Computed values

PET-OMAD-S (machine-learned potential) run on ZrTi4VN6 in P3m1 finished: E_f = -1.81 eV per atom
r2SCAN+rVV10 run on hexagonal LuHAt₂ in P6₃/mmc, hexagonal (remark: doubtful: it includes the strain energy of another functional's geometry) finished: E_f = -1.25 eV per atom
r²SCAN run on AgPdAu6 in I4/mmm finished: E_f = -0.07 eV per atom
r²SCAN run on tetragonal In₂GaPAs₂ in I4̄m2, tetragonal finished: E_f = -0.39 eV per atom
r2SCAN+rVV10 run on trigonal Sn₂SSeTe₂ in P3m1, trigonal (remark: doubtful: it relaxed to a cell whose proportions differ from the given one's by over 8%) finished: E_f = -0.27 eV per atom
rev-vdW-DF2 run on tetragonal La₄CuGa in P4/mmm, tetragonal (remark: doubtful: it includes the strain energy of another functional's geometry) finished: E_f = -0.22 eV per atom
TM run on tetragonal Cd₃TiRh₄ in P4/mmm, tetragonal finished: E_f = -0.34 eV per atom
PET-MAD-S 1.6 (machine-learned potential) run on Li3CuAg2At6 in P31m finished: E_f = -0.73 eV per atom
TPSS run on rhombohedral BaPbF₆ in R3̄, rhombohedral finished: E_f = -2.73 eV per atom
PBEsol+D3 run on orthorhombic Cu₂SnS₃ in Cmc2₁, orthorhombic finished: E_f = -0.43 eV per atom; vs measured: Cu2SnS3 (phase not stated): formation enthalpy = -242.6 kJ/mol (298 K, EMF)
r²SCAN run on monoclinic AgK₂Rb₂F₅ in C2/m, monoclinic finished: E_f = -2.53 eV per atom
AM05 run on rhombohedral LiBrF₆ in R3̄m, rhombohedral (remark: doubtful: it includes the strain energy of another functional's geometry) finished: E_f = -1.37 eV per atom
rVV10 run on trigonal Mo₄S₂Se₅Te in P3m1, trigonal finished: E_f = -0.41 eV per atom
LAK run on rhombohedral CaLa₂SiO₆ in R3̄, rhombohedral finished: E_f = -3.46 eV per atom
MACE-MPA-0 (machine-learned potential) run on orthorhombic Sr₂Ni₂SiGe₅ in Amm2, orthorhombic finished: E_f = -0.47 eV per atom
vdW-DF2 run on SrGa2 in P6/mmm finished: E_f = -0.57 eV per atom
GGA-PBEsol run on tetragonal Sc₂Zr₂Ag in I4/mmm, tetragonal finished: E_f = -0.12 eV per atom
r2SCAN+D3(BJ)+SOC run on tetragonal Ta₂Mo₃ in I4/mmm, tetragonal finished: E_f = -0.20 eV per atom
LDA run on Tl3InH4S4 in P1 (remark: doubtful: it includes the strain energy of another functional's geometry) finished: E_f = -0.18 eV per atom
GGA-PBEsol run on TiNbCo6 in P4/mmm finished: E_f = -0.17 eV per atom
r²SCAN run on tetragonal Ba₂Ag₂SeTeF₂ in P4mm, tetragonal finished: E_f = -2.23 eV per atom
HSE run on SnAs3 in Pmm2 finished: E_f = 0.04 eV per atom
rVV10 run on rhombohedral Ni₃Se₅O in R3, rhombohedral finished: E_f = -0.29 eV per atom
r²SCAN run on monoclinic Y₃Zr₂TiN₆ in C2/m, monoclinic finished: E_f = -1.93 eV per atom